the reaction SiH4* → SiH3* + H* on Ru(0001) precovered with 1.3 hfac per nm², 1.59 nm² cell, hfac: hexafluoroacetylacetonate
functional: harmonic transition-state theory on RPBE//rev-vdW-DF2
remark: no saddle, as the path falls straight to the products; may be too fast, as any rise to the separated fragments isn't counted; a reactant or product has no intact minimum
common logarithm of the rate constant of the back reaction in s⁻¹ per site, at 300 °C and unit coverages: 11.6

reaction Ir(MeCp)(chd)* → Ir(cyclo[C(CH2)CHCHCHCH])(chd)* + H* on Ir(111), chd: 1,3-cyclohexadiene
functional: harmonic transition-state theory on r2SCAN+rVV10//rev-vdW-DF2
remark: the same calculation in rev-vdW-DF2 missed its lab check on barriers; an adsorbate's ring lies on the surface, and has nearly left its metal
common logarithm of the rate constant of the back reaction in s⁻¹ per site, at 300 °C and unit coverages: -18.0

elementary step CH3(ads) → CH2(ads) + H(ads) on NiSi(111) terminated by both Ni and Si, at CH3 precoverage of 5.2 nm⁻², supercell area of 1.16 nm²
functional: harmonic transition-state theory on RPBE//rev-vdW-DF2
remark: the layer rearranges into a higher form than its reference, and a lower one may exist
common logarithm of the rate constant of the back reaction in s⁻¹ per site, at 300 °C and unit coverages: 9.7

the reaction Rh(chd)* + O* → Rh(cyclo[CH2CHCHCHCHCH])* + OH* on Rh(211), chd: 1,3-cyclohexadiene
functional: harmonic transition-state theory on optB88-vdW//rev-vdW-DF2
remark: the same calculation in rev-vdW-DF2 missed its lab check on barriers; an adsorbate's ring lies on the surface, and has nearly left its metal
common logarithm of the rate constant of the back reaction in s⁻¹ per site, at 300 °C and unit coverages: -0.9

reaction Ru(chd)* → Ru(cyclo[CH2CHCHCHCHCH])* + H* on Al/Ru-terminated RuAl(110), chd: 1,3-cyclohexadiene
functional: harmonic transition-state theory on optB88-vdW//rev-vdW-DF2
remark: the same calculation in rev-vdW-DF2 missed its lab check on barriers; an adsorbate's ring lies on the surface, and has nearly left its metal; the barrier may be too low, as DFT didn't follow the whole path
common logarithm of the rate constant of the back reaction in s⁻¹ per site, at 300 °C and unit coverages: 5.4

the reaction Si3H8* → SiH3SiH2SiH2* + H* on Co/Si-terminated CoSi(100) precovered with 0.6 iPr-dad per nm², 1.56 nm² cell, iPr-dad: 1,4-diisopropyl-1,4-diazabutadiene
functional: harmonic transition-state theory on optB88-vdW//rev-vdW-DF2
remark: the same calculation in rev-vdW-DF2 missed its lab check on clean surfaces' barriers; an adsorbed state may be short-lived
common logarithm of the rate constant of the back reaction in s⁻¹ per site, at 300 °C and unit coverages: 8.3

reaction Co(tmeda)Cl2* + O* → Co(CH3N(CH3)CH2CHN(CH3)CH3)Cl2* + OH* on Co(0001), tmeda: tetramethylethylenediamine
functional: harmonic transition-state theory on RPBE//rev-vdW-DF2
remark: the barrier may be far too high, as the path may not begin at the reactant's lowest pose; further bonds break past the saddle
common logarithm of the rate constant of the back reaction in s⁻¹ per site, at 300 °C and unit coverages: 8.4